Relaxed structures from a DFT study of these cases:
- a 2-atom Ru cluster on hydroxylated monoclinic HfO2(-111), with 2.3 terminal OH and 2.3 bridging OH per nm²
- a single Ru adatom on hydroxylated monoclinic HfO2(-111), with 2.3 terminal OH and 2.3 bridging OH per nm²
- a 3-atom Ru cluster on hydroxylated monoclinic HfO2(-111), with 2.3 terminal OH and 2.3 bridging OH per nm²
- a 4-atom Ru cluster on hydroxylated monoclinic HfO2(-111), with 2.3 terminal OH and 2.3 bridging OH per nm²
- a 5-atom Ru cluster on hydroxylated monoclinic HfO2(-111), with 2.3 terminal OH and 2.3 bridging OH per nm²
- a 6-atom Ru cluster on hydroxylated monoclinic HfO2(-111), with 2.3 terminal OH and 2.3 bridging OH per nm²

They can include metastable forms and reference structures, such as a clean host or a free molecule. Learned potentials proposed many of the starting structures, and made any amorphous part.

A slab (H12Hf36O78Ru), relaxed in r2SCAN+rVV10 with the first 45 atoms held:
127
Lattice="11.8704 0 0 -4.9449 11.0328 0 0 0 29.8" pbc="T T F"
H 5.752 0.768 2.002
H 0.146 4.445 2.002
H 6.412 8.123 2.002
O 6.536 0.736 2.554
O 0.931 4.414 2.554
O 7.197 8.091 2.554
H 7.313 2.318 2.788
H 1.708 5.995 2.788
H -3.897 9.673 2.788
O 7.826 3.063 3.194
O 2.221 6.74 3.194
O -3.384 10.418 3.194
O 10.59 0.437 3.717
O 4.985 4.115 3.717
O -0.62 7.792 3.717
O 4.18 0.523 3.891
O -1.425 4.201 3.891
O 4.84 7.878 3.891
O 1.743 1.993 4.308
Hf 9.5 2.306 4.263
O 8.008 5.67 4.308
Hf 3.895 5.984 4.263
O 2.403 9.348 4.308
Hf -1.71 9.662 4.263
Hf 6.26 0.164 4.484
O 8.253 0.694 4.527
Hf 3.756 2.563 4.467
Hf 0.655 3.842 4.484
O 2.648 4.372 4.527
Hf -1.849 6.241 4.467
Hf 6.92 7.519 4.484
O -2.957 8.05 4.527
Hf 4.416 9.918 4.467
Hf 0.508 0.409 4.787
Hf 6.773 4.087 4.787
Hf 1.168 7.764 4.787
O 5.818 2.115 5.187
O 0.212 5.793 5.187
O 6.478 9.47 5.187
O -0.556 2.245 5.378
O 5.71 5.923 5.378
O 0.105 9.6 5.378
O 8.502 3.201 5.728
O 2.897 6.879 5.728
O -2.708 10.556 5.728
O 3.701 2.762 6.434
O -1.901 6.455 6.435
O 4.354 10.117 6.436
O 6.615 0.143 6.793
O 1.007 3.828 6.78
O 7.272 7.514 6.798
O 0.207 0.295 6.944
O 6.47 3.973 6.945
O 0.864 7.655 6.942
Hf 5.497 1.977 7.297
Hf -0.116 5.659 7.295
Hf 6.133 9.343 7.315
Hf -0.27 2.279 7.543
O 4.226 0.411 7.623
O -1.383 4.092 7.607
Hf 5.996 5.96 7.563
O 4.881 7.759 7.622
Hf 0.392 9.633 7.552
O 9.629 1.679 7.684
Hf 8.513 3.488 7.745
O 4.019 5.359 7.679
O -1.593 9.04 7.674
Hf -2.695 10.852 7.745
Hf 2.908 7.171 7.757
Hf 8.374 0.1 8.006
Hf 2.755 3.796 7.977
Hf -2.853 7.469 7.984
O 1.771 1.801 8.344
O 8.054 5.48 8.329
O 2.426 9.151 8.366
O 7.237 1.946 8.511
O 1.624 5.628 8.504
O -3.977 9.309 8.542
O 4.538 2.998 8.841
O -1.064 6.689 8.851
O 5.188 10.321 8.857
O -0.28 2.56 9.571
O 6.002 6.183 9.597
O 0.361 9.856 9.596
O 8.804 3.532 9.908
O 3.177 7.19 9.933
O -2.383 10.885 9.908
O 2.42 3.662 10.077
O -3.186 7.345 10.103
O 3.067 11.015 10.114
Hf 1.473 1.706 10.49
Hf 7.742 5.34 10.477
Hf 2.131 9.034 10.525
O 5.583 1.379 10.732
O -0.017 5.083 10.724
Hf 7.569 1.938 10.8
Hf 4.482 3.201 10.804
Hf 1.961 5.607 10.802
Hf -1.12 6.896 10.815
O 6.257 8.713 10.759
Hf -3.597 9.318 10.759
O 0.252 0.12 10.891
Hf 5.135 10.677 10.884
Hf -1.264 3.491 11.033
O 6.492 3.751 10.97
O 0.88 7.455 11.024
Hf -0.598 10.826 11.048
Hf 4.956 7.066 11.112
O 9.642 1.631 11.429
O 4.029 5.204 11.431
O -1.615 8.939 11.448
O 3.255 1.66 11.579
O -2.336 5.343 11.574
O 3.866 8.982 11.638
O 0.412 2.717 12.089
O 6.721 6.223 12.098
O 1.059 10.065 12.117
H 0.924 3.459 12.503
H 1.58 10.809 12.517
O 7.288 1.339 12.729
O 1.667 5.029 12.734
H 7.193 6.859 12.653
Ru 5.745 9 12.693
O 7.828 8.925 12.817
H 8.08 1.299 13.271
H 2.456 4.996 13.281
H -3.456 9.091 13.559

A slab (H12Hf36O78Ru, net moment 2 μB), relaxed in r2SCAN+rVV10 with the first 45 atoms held:
127
Lattice="11.8704 0 0 -4.9449 11.0328 0 0 0 29.8" pbc="T T F"
H 5.752 0.768 2.002
H 0.146 4.445 2.002
H 6.412 8.123 2.002
O 6.536 0.736 2.554
O 0.931 4.414 2.554
O 7.197 8.091 2.554
H 7.313 2.318 2.788
H 1.708 5.995 2.788
H -3.897 9.673 2.788
O 7.826 3.063 3.194
O 2.221 6.74 3.194
O -3.384 10.418 3.194
O 10.59 0.437 3.717
O 4.985 4.115 3.717
O -0.62 7.792 3.717
O 4.18 0.523 3.891
O -1.425 4.201 3.891
O 4.84 7.878 3.891
O 1.743 1.993 4.308
Hf 9.5 2.306 4.263
O 8.008 5.67 4.308
Hf 3.895 5.984 4.263
O 2.403 9.348 4.308
Hf -1.71 9.662 4.263
Hf 6.26 0.164 4.484
O 8.253 0.694 4.527
Hf 3.756 2.563 4.467
Hf 0.655 3.842 4.484
O 2.648 4.372 4.527
Hf -1.849 6.241 4.467
Hf 6.92 7.519 4.484
O -2.957 8.05 4.527
Hf 4.416 9.918 4.467
Hf 0.508 0.409 4.787
Hf 6.773 4.087 4.787
Hf 1.168 7.764 4.787
O 5.818 2.115 5.187
O 0.212 5.793 5.187
O 6.478 9.47 5.187
O -0.556 2.245 5.378
O 5.71 5.923 5.378
O 0.105 9.6 5.378
O 8.502 3.201 5.728
O 2.897 6.879 5.728
O -2.708 10.556 5.728
O 3.704 2.777 6.431
O -1.913 6.449 6.437
O 4.371 10.134 6.435
O 6.62 0.145 6.795
O 1.005 3.837 6.778
O 7.282 7.517 6.802
O 0.196 0.295 6.946
O 6.474 3.982 6.94
O 0.86 7.653 6.942
Hf 5.492 1.977 7.295
Hf -0.118 5.657 7.288
Hf 6.157 9.335 7.297
Hf -0.263 2.281 7.549
Hf 5.996 5.961 7.546
O 4.23 0.413 7.585
O -1.387 4.087 7.606
O 4.882 7.765 7.58
Hf 0.382 9.631 7.572
O 9.632 1.668 7.712
O 4.029 5.363 7.694
Hf 2.905 7.175 7.749
O -1.597 9.038 7.676
Hf -2.695 10.873 7.747
Hf 8.513 3.487 7.751
Hf 8.354 0.104 7.988
Hf 2.753 3.798 7.978
Hf -2.851 7.485 8.005
O 1.765 1.819 8.324
O 2.435 9.148 8.347
O 8.034 5.468 8.36
O 7.23 1.95 8.51
O 1.627 5.631 8.503
O -3.973 9.328 8.551
O 4.549 3 8.847
O -1.071 6.669 8.844
O 5.173 10.265 8.871
O -0.266 2.574 9.579
O 6.015 6.301 9.582
O 0.362 9.83 9.601
O 8.801 3.525 9.927
O 3.212 7.2 9.915
O -2.315 10.956 9.853
O 2.443 3.672 10.074
O -3.207 7.352 10.116
O 3.068 11.016 10.089
Hf 1.471 1.711 10.522
Hf 7.756 5.367 10.491
Hf 2.111 9.027 10.498
O 0.192 0.126 10.784
O 5.551 1.407 10.78
Hf 7.572 1.92 10.799
Hf 4.511 3.256 10.81
O -0.001 5.053 10.754
Hf 1.99 5.607 10.803
Hf -1.107 6.87 10.8
Hf -3.549 9.393 10.792
Hf 5.144 10.567 10.819
Hf -1.264 3.465 11.039
O 6.503 3.789 10.958
O 0.913 7.427 11.018
O 6.345 8.776 11.01
Hf 5.009 7.173 11.05
Hf -0.615 10.818 11.134
O -1.545 8.835 11.346
O 9.657 1.557 11.403
O 4.075 5.279 11.418
O -2.351 5.339 11.584
O 3.922 9.003 11.555
O 3.242 1.841 11.743
O 0.393 2.718 12.131
O 6.657 6.299 12.139
O 1.118 10.047 12.102
H 0.917 3.478 12.513
H 1.618 10.791 12.521
O 7.305 1.373 12.738
O 1.719 4.974 12.725
H 7.161 6.914 12.682
Ru 2.304 0.404 12.857
O -3.581 9.594 12.982
H 8.103 1.341 13.272
H 2.516 4.922 13.259
H -2.88 9.04 13.35

A slab (H12Hf36O78Ru, net moment 2 μB), relaxed in PBEsol with the first 45 atoms held:
127
Lattice="11.8704 0 0 -4.9449 11.0328 0 0 0 29.8" pbc="T T F"
H 5.752 0.768 2.002
H 0.146 4.445 2.002
H 6.412 8.123 2.002
O 6.536 0.736 2.554
O 0.931 4.414 2.554
O 7.197 8.091 2.554
H 7.313 2.318 2.788
H 1.708 5.995 2.788
H -3.897 9.673 2.788
O 7.826 3.063 3.194
O 2.221 6.74 3.194
O -3.384 10.418 3.194
O 10.59 0.437 3.717
O 4.985 4.115 3.717
O -0.62 7.792 3.717
O 4.18 0.523 3.891
O -1.425 4.201 3.891
O 4.84 7.878 3.891
O 1.743 1.993 4.308
Hf 9.5 2.306 4.263
O 8.008 5.67 4.308
Hf 3.895 5.984 4.263
O 2.403 9.348 4.308
Hf -1.71 9.662 4.263
Hf 6.26 0.164 4.484
O 8.253 0.694 4.527
Hf 3.756 2.563 4.467
Hf 0.655 3.842 4.484
O 2.648 4.372 4.527
Hf -1.849 6.241 4.467
Hf 6.92 7.519 4.484
O -2.957 8.05 4.527
Hf 4.416 9.918 4.467
Hf 0.508 0.409 4.787
Hf 6.773 4.087 4.787
Hf 1.168 7.764 4.787
O 5.818 2.115 5.187
O 0.212 5.793 5.187
O 6.478 9.47 5.187
O -0.556 2.245 5.378
O 5.71 5.923 5.378
O 0.105 9.6 5.378
O 8.502 3.201 5.728
O 2.897 6.879 5.728
O -2.708 10.556 5.728
O 3.706 2.783 6.431
O -1.911 6.456 6.436
O 4.374 10.139 6.434
O 6.618 0.148 6.796
O 1.004 3.841 6.779
O 7.281 7.52 6.803
O 0.198 0.296 6.942
O 6.478 3.982 6.938
O 0.864 7.653 6.941
Hf 5.49 1.973 7.288
Hf -0.12 5.655 7.282
Hf 6.157 9.332 7.291
Hf -0.261 2.285 7.547
Hf 5.999 5.965 7.545
O 4.228 0.413 7.576
O -1.39 4.087 7.601
O 4.879 7.765 7.572
Hf 0.384 9.635 7.572
O 9.632 1.671 7.718
O 4.031 5.366 7.706
O -1.597 9.042 7.68
Hf -2.701 10.875 7.748
Hf 8.509 3.487 7.752
Hf 2.901 7.176 7.751
Hf 8.356 0.107 7.99
Hf 2.755 3.801 7.981
Hf -2.851 7.492 8.011
O 1.758 1.823 8.325
O 2.43 9.15 8.349
O 8.028 5.47 8.361
O 7.229 1.949 8.512
O 1.627 5.629 8.507
O -3.973 9.329 8.55
O 4.551 2.999 8.842
O -1.074 6.667 8.839
O 5.171 10.257 8.868
O -0.271 2.581 9.576
O 6.017 6.316 9.58
O 0.355 9.83 9.6
O -2.312 10.96 9.844
O 8.795 3.528 9.928
O 3.211 7.201 9.915
O 2.451 3.67 10.075
O -3.203 7.361 10.119
O 3.071 11.021 10.083
Hf 1.463 1.716 10.526
Hf 7.756 5.37 10.489
Hf 2.103 9.031 10.501
O 0.184 0.13 10.775
O 5.546 1.42 10.797
Hf 7.573 1.925 10.788
Hf 4.51 3.256 10.804
O -0.001 5.063 10.759
Hf 1.991 5.613 10.792
Hf -1.111 6.869 10.795
Hf -3.54 9.414 10.792
Hf 5.139 10.567 10.814
Hf -1.259 3.466 11.044
O 6.501 3.795 10.963
O 0.913 7.427 11.024
Hf 5.011 7.177 11.051
O 6.353 8.787 11.054
Hf -0.613 10.816 11.142
O 9.649 1.563 11.408
O 4.071 5.286 11.422
O -1.544 8.836 11.351
O 3.924 9.006 11.542
O -2.349 5.342 11.576
O 3.242 1.843 11.761
O 0.399 2.743 12.119
O 6.65 6.294 12.137
O 1.13 10.068 12.091
H 0.944 3.539 12.486
H 1.644 10.856 12.484
H 7.159 6.946 12.65
O 7.305 1.296 12.713
O 1.714 4.912 12.701
Ru 2.312 0.427 12.826
O -3.517 9.64 12.995
H 8.131 1.239 13.221
H 2.534 4.834 13.216
H -2.761 9.09 13.289

A slab (H12Hf36O78Ru, net moment 2 μB), relaxed in rev-vdW-DF2 with the first 45 atoms held:
127
Lattice="11.8704 0 0 -4.9449 11.0328 0 0 0 29.8" pbc="T T F"
H 5.752 0.768 2.002
H 0.146 4.445 2.002
H 6.412 8.123 2.002
O 6.536 0.736 2.554
O 0.931 4.414 2.554
O 7.197 8.091 2.554
H 7.313 2.318 2.788
H 1.708 5.995 2.788
H -3.897 9.673 2.788
O 7.826 3.063 3.194
O 2.221 6.74 3.194
O -3.384 10.418 3.194
O 10.59 0.437 3.717
O 4.985 4.115 3.717
O -0.62 7.792 3.717
O 4.18 0.523 3.891
O -1.425 4.201 3.891
O 4.84 7.878 3.891
O 1.743 1.993 4.308
Hf 9.5 2.306 4.263
O 8.008 5.67 4.308
Hf 3.895 5.984 4.263
O 2.403 9.348 4.308
Hf -1.71 9.662 4.263
Hf 6.26 0.164 4.484
O 8.253 0.694 4.527
Hf 3.756 2.563 4.467
Hf 0.655 3.842 4.484
O 2.648 4.372 4.527
Hf -1.849 6.241 4.467
Hf 6.92 7.519 4.484
O -2.957 8.05 4.527
Hf 4.416 9.918 4.467
Hf 0.508 0.409 4.787
Hf 6.773 4.087 4.787
Hf 1.168 7.764 4.787
O 5.818 2.115 5.187
O 0.212 5.793 5.187
O 6.478 9.47 5.187
O -0.556 2.245 5.378
O 5.71 5.923 5.378
O 0.105 9.6 5.378
O 8.502 3.201 5.728
O 2.897 6.879 5.728
O -2.708 10.556 5.728
O 3.7 2.779 6.446
O 4.367 10.135 6.449
O -1.917 6.45 6.451
O 6.621 0.144 6.811
O 1.008 3.836 6.794
O 7.285 7.517 6.818
O 0.196 0.291 6.963
O 6.474 3.978 6.956
O 0.86 7.65 6.958
Hf 5.491 1.976 7.311
Hf -0.119 5.656 7.303
Hf 6.156 9.334 7.314
O 4.227 0.411 7.609
Hf -0.262 2.28 7.574
O -1.39 4.085 7.63
Hf 5.998 5.961 7.571
O 4.878 7.763 7.602
Hf 0.384 9.63 7.6
O 9.631 1.661 7.731
O 4.029 5.356 7.714
O -1.599 9.033 7.694
Hf 8.507 3.479 7.771
Hf 2.899 7.168 7.769
Hf -2.701 10.867 7.768
Hf 8.352 0.097 8.023
Hf 2.751 3.791 8.014
Hf -2.853 7.479 8.039
O 1.762 1.815 8.359
O 8.031 5.463 8.394
O 2.432 9.143 8.382
O 7.225 1.943 8.547
O 1.622 5.623 8.541
O -3.977 9.322 8.589
O 4.554 2.995 8.885
O -1.068 6.661 8.88
O 5.171 10.252 8.911
O -0.275 2.564 9.62
O 6.008 6.296 9.624
O 0.352 9.817 9.643
O -2.313 10.953 9.893
O 8.8 3.517 9.966
O 3.214 7.191 9.954
O 2.444 3.66 10.126
O 3.064 11.008 10.137
O -3.208 7.346 10.164
Hf 7.756 5.359 10.539
Hf 2.107 9.016 10.548
Hf 1.467 1.701 10.575
O 0.182 0.12 10.831
O 5.546 1.397 10.835
O -0.002 5.042 10.803
Hf -1.111 6.857 10.85
Hf 7.57 1.913 10.86
Hf 4.509 3.245 10.861
Hf 1.989 5.599 10.865
Hf -3.547 9.394 10.851
Hf 5.136 10.554 10.871
O 6.5 3.785 11.02
Hf -1.267 3.451 11.101
Hf 5.007 7.16 11.114
O 0.91 7.418 11.083
O 6.346 8.768 11.084
Hf -0.619 10.802 11.2
O -1.547 8.823 11.414
O 9.649 1.547 11.474
O 4.071 5.27 11.49
O 3.915 8.989 11.624
O -2.354 5.327 11.652
O 3.239 1.833 11.829
O 0.39 2.712 12.197
O 6.657 6.283 12.21
O 1.121 10.036 12.168
H 0.92 3.482 12.588
H 1.626 10.792 12.592
O 7.293 1.358 12.809
O 1.707 4.96 12.798
H 7.167 6.901 12.759
Ru 2.314 0.408 12.923
O -3.563 9.609 13.063
H 2.507 4.91 13.345
H 8.095 1.328 13.354
H -2.858 9.037 13.426

A slab (H12Hf36O78Ru2, net moment 2 μB), relaxed in r2SCAN+rVV10 with the first 45 atoms held:
128
Lattice="11.8704 0 0 -4.9449 11.0328 0 0 0 29.8" pbc="T T F"
H 5.752 0.768 2.002
H 0.146 4.445 2.002
H 6.412 8.123 2.002
O 6.536 0.736 2.554
O 0.931 4.414 2.554
O 7.197 8.091 2.554
H 7.313 2.318 2.788
H 1.708 5.995 2.788
H -3.897 9.673 2.788
O 7.826 3.063 3.194
O 2.221 6.74 3.194
O -3.384 10.418 3.194
O 10.59 0.437 3.717
O 4.985 4.115 3.717
O -0.62 7.792 3.717
O 4.18 0.523 3.891
O -1.425 4.201 3.891
O 4.84 7.878 3.891
O 1.743 1.993 4.308
Hf 9.5 2.306 4.263
O 8.008 5.67 4.308
Hf 3.895 5.984 4.263
O 2.403 9.348 4.308
Hf -1.71 9.662 4.263
Hf 6.26 0.164 4.484
O 8.253 0.694 4.527
Hf 3.756 2.563 4.467
Hf 0.655 3.842 4.484
O 2.648 4.372 4.527
Hf -1.849 6.241 4.467
Hf 6.92 7.519 4.484
O -2.957 8.05 4.527
Hf 4.416 9.918 4.467
Hf 0.508 0.409 4.787
Hf 6.773 4.087 4.787
Hf 1.168 7.764 4.787
O 5.818 2.115 5.187
O 0.212 5.793 5.187
O 6.478 9.47 5.187
O -0.556 2.245 5.378
O 5.71 5.923 5.378
O 0.105 9.6 5.378
O 8.502 3.201 5.728
O 2.897 6.879 5.728
O -2.708 10.556 5.728
O 3.704 2.782 6.441
O -1.894 6.453 6.426
O 4.354 10.123 6.431
O 6.616 0.16 6.796
O 1.016 3.821 6.801
O 7.273 7.512 6.774
O 0.206 0.307 6.943
O 0.866 7.652 6.938
O 6.465 3.971 6.951
Hf 5.486 1.986 7.311
Hf -0.105 5.647 7.293
Hf 6.154 9.332 7.281
Hf 6.001 5.958 7.546
Hf 0.392 9.638 7.541
O 4.221 0.413 7.592
Hf -0.276 2.288 7.588
O -1.383 4.092 7.593
O 4.878 7.766 7.602
O 9.617 1.68 7.683
Hf 8.514 3.496 7.75
O 4.032 5.349 7.715
Hf 2.903 7.165 7.749
O -1.579 9.048 7.68
Hf -2.703 10.866 7.754
Hf 8.356 0.118 7.986
Hf 2.76 3.782 8.012
Hf -2.84 7.488 7.951
O 8.055 5.486 8.305
O 2.421 9.142 8.35
O 1.756 1.802 8.376
O 7.237 1.957 8.544
O 1.632 5.622 8.516
O -3.977 9.316 8.496
O -1.046 6.682 8.833
O 5.206 10.345 8.824
O 4.517 2.925 8.89
O -0.298 2.559 9.62
O 6.038 6.291 9.567
O 0.386 9.937 9.577
O 8.842 3.571 9.904
O 3.191 7.206 9.921
O -2.404 10.88 9.911
O -3.164 7.365 10.04
O 2.425 3.661 10.127
O 3.068 10.994 10.08
Hf 1.419 1.689 10.527
Hf 7.815 5.426 10.45
Hf 2.127 9.048 10.501
O 6.446 3.845 10.712
O 6.272 8.732 10.747
Hf 7.636 1.926 10.8
O -0.016 5.073 10.799
Hf 1.964 5.597 10.831
Hf -1.082 6.925 10.791
Hf -3.609 9.285 10.787
Hf 5.171 10.541 10.774
O 5.641 1.412 10.946
Hf 4.444 3.187 10.881
O 0.257 0.067 11.028
Hf 4.978 7.172 10.996
O 0.915 7.456 10.999
Hf -0.61 10.832 11.053
Hf -1.34 3.497 11.161
O 9.719 1.472 11.28
O 4.093 5.265 11.418
O -1.555 8.947 11.42
O 3.226 1.626 11.59
O -2.316 5.463 11.559
O 3.918 9.026 11.578
O 0.395 2.7 12.138
O 1.038 9.997 12.112
O 6.622 6.443 12.171
H 0.917 3.431 12.551
H 7.185 7.203 12.559
H 1.555 10.706 12.56
Ru 6.625 4.339 12.686
O 7.968 8.571 12.704
O 1.744 5.014 12.761
O 7.599 0.962 12.878
H 8.372 0.421 13.085
Ru 8.16 2.911 13.25
H -3.104 8.507 13.236
H 2.543 4.976 13.292

A slab (H12Hf36O78Ru2, net moment 4 μB), relaxed in r2SCAN+rVV10 with the first 45 atoms held:
128
Lattice="11.8704 0 0 -4.9449 11.0328 0 0 0 29.8" pbc="T T F"
H 5.752 0.768 2.002
H 0.146 4.445 2.002
H 6.412 8.123 2.002
O 6.536 0.736 2.554
O 0.931 4.414 2.554
O 7.197 8.091 2.554
H 7.313 2.318 2.788
H 1.708 5.995 2.788
H -3.897 9.673 2.788
O 7.826 3.063 3.194
O 2.221 6.74 3.194
O -3.384 10.418 3.194
O 10.59 0.437 3.717
O 4.985 4.115 3.717
O -0.62 7.792 3.717
O 4.18 0.523 3.891
O -1.425 4.201 3.891
O 4.84 7.878 3.891
O 1.743 1.993 4.308
Hf 9.5 2.306 4.263
O 8.008 5.67 4.308
Hf 3.895 5.984 4.263
O 2.403 9.348 4.308
Hf -1.71 9.662 4.263
Hf 6.26 0.164 4.484
O 8.253 0.694 4.527
Hf 3.756 2.563 4.467
Hf 0.655 3.842 4.484
O 2.648 4.372 4.527
Hf -1.849 6.241 4.467
Hf 6.92 7.519 4.484
O -2.957 8.05 4.527
Hf 4.416 9.918 4.467
Hf 0.508 0.409 4.787
Hf 6.773 4.087 4.787
Hf 1.168 7.764 4.787
O 5.818 2.115 5.187
O 0.212 5.793 5.187
O 6.478 9.47 5.187
O -0.556 2.245 5.378
O 5.71 5.923 5.378
O 0.105 9.6 5.378
O 8.502 3.201 5.728
O 2.897 6.879 5.728
O -2.708 10.556 5.728
O 3.694 2.761 6.434
O -1.905 6.442 6.433
O 4.365 10.133 6.433
O 6.61 0.158 6.798
O 1.009 3.822 6.792
O 7.273 7.506 6.783
O 0.206 0.301 6.941
O 6.472 3.975 6.944
O 0.864 7.652 6.945
Hf 5.477 1.987 7.315
Hf -0.108 5.655 7.296
Hf 6.151 9.337 7.295
Hf 5.996 5.957 7.543
O 4.223 0.405 7.626
Hf -0.268 2.277 7.551
O -1.376 4.09 7.623
O 4.884 7.771 7.605
Hf 0.391 9.636 7.56
O 9.621 1.684 7.672
Hf 8.517 3.5 7.745
O 4.022 5.357 7.681
Hf 2.909 7.169 7.745
O -1.587 9.037 7.68
Hf -2.697 10.851 7.756
Hf 8.36 0.115 7.981
Hf 2.767 3.782 8
Hf -2.85 7.476 7.978
O 8.035 5.478 8.346
O 2.445 9.157 8.331
O 1.763 1.795 8.368
O 7.242 1.957 8.529
O 1.634 5.625 8.508
O -3.977 9.309 8.501
O -1.064 6.677 8.844
O 4.531 2.977 8.854
O 5.205 10.366 8.852
O -0.299 2.505 9.595
O 5.987 6.245 9.568
O 0.395 9.858 9.596
O 8.82 3.529 9.91
O 3.198 7.213 9.91
O -2.424 10.875 9.937
O 2.409 3.662 10.105
O -3.184 7.343 10.078
O 3.083 11.021 10.095
Hf 1.467 1.685 10.523
Hf 7.739 5.384 10.491
Hf 2.142 9.02 10.479
O 5.606 1.354 10.737
O -0.025 5.059 10.735
O 6.249 8.765 10.728
Hf 7.596 1.956 10.751
Hf 1.963 5.614 10.803
Hf -1.121 6.882 10.805
Hf -3.64 9.287 10.805
Hf 5.145 10.578 10.816
Hf 4.473 3.326 10.867
O 6.512 3.8 10.889
O 0.224 0.106 11.019
Hf 5.005 7.172 11.033
O 0.893 7.429 10.974
Hf -1.263 3.469 11.05
Hf -0.638 10.758 11.094
O 9.586 1.583 11.447
O 4.041 5.303 11.408
O -1.569 8.895 11.419
O 3.247 1.641 11.604
O -2.35 5.34 11.576
O 3.929 9.025 11.573
O 0.405 2.71 12.109
O 6.678 6.397 12.087
O 1.109 9.914 12.092
H 0.925 3.457 12.515
H 7.191 7.137 12.506
O 1.695 4.994 12.723
O 7.94 8.706 12.732
H 1.573 10.476 12.725
O 7.14 1.621 12.833
Ru 5.067 1.689 12.828
H 2.483 4.91 13.268
H -3.153 8.685 13.296
H 7.707 1.82 13.581
Ru 4.139 2.218 14.81

A slab (H12Hf36O78Ru2, net moment 2 μB), relaxed in r2SCAN+rVV10 with the first 45 atoms held:
128
Lattice="11.8704 0 0 -4.9449 11.0328 0 0 0 29.8" pbc="T T F"
H 5.752 0.768 2.002
H 0.146 4.445 2.002
H 6.412 8.123 2.002
O 6.536 0.736 2.554
O 0.931 4.414 2.554
O 7.197 8.091 2.554
H 7.313 2.318 2.788
H 1.708 5.995 2.788
H -3.897 9.673 2.788
O 7.826 3.063 3.194
O 2.221 6.74 3.194
O -3.384 10.418 3.194
O 10.59 0.437 3.717
O 4.985 4.115 3.717
O -0.62 7.792 3.717
O 4.18 0.523 3.891
O -1.425 4.201 3.891
O 4.84 7.878 3.891
O 1.743 1.993 4.308
Hf 9.5 2.306 4.263
O 8.008 5.67 4.308
Hf 3.895 5.984 4.263
O 2.403 9.348 4.308
Hf -1.71 9.662 4.263
Hf 6.26 0.164 4.484
O 8.253 0.694 4.527
Hf 3.756 2.563 4.467
Hf 0.655 3.842 4.484
O 2.648 4.372 4.527
Hf -1.849 6.241 4.467
Hf 6.92 7.519 4.484
O -2.957 8.05 4.527
Hf 4.416 9.918 4.467
Hf 0.508 0.409 4.787
Hf 6.773 4.087 4.787
Hf 1.168 7.764 4.787
O 5.818 2.115 5.187
O 0.212 5.793 5.187
O 6.478 9.47 5.187
O -0.556 2.245 5.378
O 5.71 5.923 5.378
O 0.105 9.6 5.378
O 8.502 3.201 5.728
O 2.897 6.879 5.728
O -2.708 10.556 5.728
O 3.708 2.773 6.433
O -1.912 6.433 6.431
O 4.355 10.121 6.436
O 6.62 0.162 6.8
O 1.004 3.821 6.792
O 7.268 7.502 6.781
O 0.201 0.298 6.941
O 6.469 3.973 6.942
O 0.866 7.656 6.936
Hf 5.495 1.983 7.296
Hf -0.116 5.653 7.293
Hf 6.149 9.331 7.291
Hf 5.996 5.952 7.547
Hf 0.391 9.636 7.541
O 4.226 0.414 7.601
Hf -0.275 2.271 7.582
O -1.373 4.087 7.631
O 4.883 7.762 7.623
O 9.612 1.681 7.679
O 4.02 5.351 7.688
O -1.581 9.04 7.675
Hf -2.7 10.853 7.746
Hf 8.521 3.508 7.759
Hf 2.905 7.163 7.751
Hf 8.363 0.119 7.996
Hf 2.745 3.79 7.982
Hf -2.852 7.477 7.972
O 1.78 1.798 8.34
O 8.024 5.479 8.355
O 2.43 9.143 8.351
O 7.24 1.974 8.547
O 1.619 5.626 8.505
O -3.977 9.31 8.493
O -1.051 6.694 8.835
O 5.204 10.346 8.844
O 4.532 2.969 8.853
O -0.312 2.423 9.615
O 5.984 6.202 9.586
O 0.391 9.924 9.574
O 8.858 3.582 9.932
O 3.186 7.187 9.921
O -2.397 10.866 9.91
O 2.404 3.661 10.078
O -3.172 7.351 10.051
O 3.078 11.014 10.093
Hf 1.451 1.656 10.495
Hf 7.709 5.369 10.526
Hf 2.144 9.038 10.489
O 6.259 8.706 10.738
Hf 7.613 1.978 10.793
Hf 4.467 3.215 10.804
O -0.074 5.111 10.805
Hf 1.952 5.595 10.814
Hf -1.093 6.964 10.793
Hf -3.621 9.271 10.804
Hf 5.164 10.507 10.81
O 5.626 1.415 10.866
O 6.475 3.786 10.937
O 0.25 0.047 11.021
Hf 4.986 7.123 11.044
O 0.902 7.472 10.974
Hf -0.6 10.838 11.033
Hf -1.256 3.469 11.154
O 4.039 5.232 11.406
O -1.54 8.956 11.425
O 9.646 1.414 11.479
O 3.268 1.65 11.558
O 3.918 8.988 11.575
O -2.433 5.604 11.713
O 0.519 2.678 12.065
O 6.644 6.375 12.119
O 1.078 10.03 12.107
H 0.979 3.402 12.55
H 7.174 7.124 12.51
H 1.647 10.692 12.542
O 7.972 8.632 12.72
O 1.706 5.07 12.752
O 7.443 1.388 12.868
Ru 9.078 2.725 13.114
H 2.5 5.055 13.293
H -3.112 8.601 13.271
H 6.675 1.699 13.357
Ru 9.635 4.77 13.537
